{"compound": "NaLiAsPN4", "space_group": "I-4", "system": "O substituting for N, 1 in 16", "method": "PBEsol", "total spin moment per cell [Bohr magnetons]": 1, "largest atomic spin magnetic moment [Bohr magnetons]": 0.110}
{"compound": "zinc tungsten oxide (ZnWO₄)", "space_group": "No. 13", "system": "neutral W_Zn, 24-atom supercell", "method": "PBEsol", "remark": "doubtful: the moment doesn't fit the electron count, so bands are partly filled on this k-mesh", "total spin moment per cell [Bohr magnetons]": 1.624, "largest atomic spin magnetic moment [Bohr magnetons]": 0.748}
{"compound": "HfTiO4", "space_group": "Pmc21", "system": "N substituting for O (next to 2 Ti), 6.25% N", "method": "r²SCAN", "total spin moment per cell [Bohr magnetons]": 1, "largest atomic spin magnetic moment [Bohr magnetons]": 0.565}
{"compound": "Ga5P2As2Sb", "space_group": "Cm", "system": "neutral Ga vacancy (next to 4 P), 30-atom cell", "method": "vdW-DF-C09", "remark": "doubtful: the moment doesn't fit the electron count, so bands are partly filled on this k-mesh", "total spin moment per cell [Bohr magnetons]": 1.192, "largest atomic spin magnetic moment [Bohr magnetons]": 0.219}
{"compound": "lutetium gallium aluminum oxide (LuGaAl₂O₆)", "space_group": "No. 146", "system": "neutral Vac_Al (site 2 of 2), 40-atom supercell", "method": "PBE+D3(BJ)", "total spin moment per cell [Bohr magnetons]": 3, "largest atomic spin magnetic moment [Bohr magnetons]": 0.469}
{"compound": "Al2SeS", "space_group": "R3m", "system": "neutral Al vacancy (next to 1 Al and 3 Se), 28-atom cell", "method": "PBE+D3(BJ)", "remark": "doubtful: the moment doesn't fit the electron count, so bands are partly filled on this k-mesh", "total spin moment per cell [Bohr magnetons]": 0.582, "largest atomic spin magnetic moment [Bohr magnetons]": 0.021}
{"compound": "gallium aluminum phosphide (GaAl₅P₆)", "space_group": "No. 6", "system": "Se_P (site 6 of 6), sublattice concentration 1/12", "method": "MS2", "remark": "doubtful", "total spin moment per cell [Bohr magnetons]": 0.420, "largest atomic spin magnetic moment [Bohr magnetons]": 0.011}
{"compound": "nevskite (BiSe)", "system": "Pb_Bi (site 2 of 3), sublattice concentration 1/18", "method": "PBE+D3(BJ)", "remark": "doubtful: the moment doesn't fit the electron count, so bands are partly filled on this k-mesh", "total spin moment per cell [Bohr magnetons]": 0.501, "largest atomic spin magnetic moment [Bohr magnetons]": 0.035}
{"compound": "magnesium cadmium zinc oxide (MgCd₂Zn₃O₆)", "space_group": "No. 8", "system": "neutral Vac_Cd (site 2 of 2), 36-atom supercell", "method": "r2SCAN+rVV10", "total spin moment per cell [Bohr magnetons]": 2, "largest atomic spin magnetic moment [Bohr magnetons]": 0.326}
{"compound": "magnesium cadmium oxide (Mg₄CdO₅)", "space_group": "No. 87", "system": "Cu_Cd, sublattice concentration 1/4", "method": "PBE", "total spin moment per cell [Bohr magnetons]": 1, "largest atomic spin magnetic moment [Bohr magnetons]": 0.574}
{"compound": "yttrium indium vanadium oxide (YInV₂O₈)", "space_group": "No. 82", "system": "neutral Va_O (3-fold site), 24-atom supercell", "method": "PBEsol+U", "total spin moment per cell [Bohr magnetons]": 2, "largest atomic spin magnetic moment [Bohr magnetons]": 1.114}
{"compound": "WMoS₃Se", "space_group": "No. 156", "system": "N_S (site 5 of 6), sublattice concentration 1/18", "method": "PBE+D3(BJ)", "remark": "doubtful", "total spin moment per cell [Bohr magnetons]": 0.117, "largest atomic spin magnetic moment [Bohr magnetons]": 0.023}
{"compound": "barium aluminum tantalum oxide (Ba₂AlTaO₆)", "space_group": "No. 123", "system": "neutral Vac_Al, 40-atom supercell", "method": "revPBE", "total spin moment per cell [Bohr magnetons]": 3, "largest atomic spin magnetic moment [Bohr magnetons]": 0.350}
{"compound": "gallium aluminum nitride (GaAlN₂)", "space_group": "No. 160", "system": "Cd_Al, sublattice concentration 1/7", "method": "PBE", "total spin moment per cell [Bohr magnetons]": 1, "largest atomic spin magnetic moment [Bohr magnetons]": 0.126}
{"compound": "PbSbO2Br", "space_group": "I4mm", "system": "neutral Br vacancy, 25-atom cell", "method": "PBE", "remark": "doubtful", "total spin moment per cell [Bohr magnetons]": 0.101, "largest atomic spin magnetic moment [Bohr magnetons]": 0.004}
{"compound": "indium gallium nitride (InGaN₂)", "space_group": "No. 156", "system": "Hg_In, sublattice concentration 1/9", "method": "r²SCAN", "remark": "doubtful: two programs disagree under PBEsol", "total spin moment per cell [Bohr magnetons]": 1}
{"compound": "Ge₅SiN₈", "space_group": "No. 82", "system": "neutral Vac_Ge (site 1 of 2), 28-atom supercell", "method": "PBEsol", "total spin moment per cell [Bohr magnetons]": 4}
{"compound": "ZrTi3O8", "space_group": "Cm", "system": "neutral O vacancy (site 2 of 8), 36-atom cell", "method": "PBE", "remark": "doubtful", "total spin moment per cell [Bohr magnetons]": 0.237, "largest atomic spin magnetic moment [Bohr magnetons]": 0.130}
{"compound": "Na2CO3", "space_group": "C2/m", "system": "B substituting for C, 25% B", "method": "PBEsol", "remark": "doubtful: the moment doesn't fit the electron count, so bands are partly filled on this k-mesh", "total spin moment per cell [Bohr magnetons]": 0.825, "largest atomic spin magnetic moment [Bohr magnetons]": 0.233}
{"compound": "LuScTa2O8", "space_group": "P2", "system": "W substituting for Ta (site 1 of 2), 1 in 4", "method": "PBE", "total spin moment per cell [Bohr magnetons]": 1, "largest atomic spin magnetic moment [Bohr magnetons]": 0.826}
{"compound": "lithium molybdenum chromium oxide (Li₄MoCrO₈)", "space_group": "No. 38", "system": "neutral Cr_Li (site 2 of 3), 28-atom supercell", "method": "PBEsol", "total spin moment per cell [Bohr magnetons]": 5, "largest atomic spin magnetic moment [Bohr magnetons]": 2.074}
{"compound": "Ge₃Si₃N₈", "space_group": "No. 174", "system": "O_N (next to 3 Si), sublattice concentration 1/16", "method": "PBE+D3(BJ)", "remark": "doubtful", "total spin moment per cell [Bohr magnetons]": 0.256, "largest atomic spin magnetic moment [Bohr magnetons]": 0.013}
{"compound": "HfZr2TiO8", "space_group": "Pm", "system": "neutral Zr vacancy (site 2 of 2), 24-atom cell", "method": "mBJ", "total spin moment per cell [Bohr magnetons]": 4, "largest atomic spin magnetic moment [Bohr magnetons]": 0.757}
{"compound": "rock-salt SrTe", "space_group": "Fm-3m", "system": "neutral Sr vacancy, 32-atom cell", "method": "PBE", "remark": "doubtful", "total spin moment per cell [Bohr magnetons]": 0.241, "largest atomic spin magnetic moment [Bohr magnetons]": 0.017}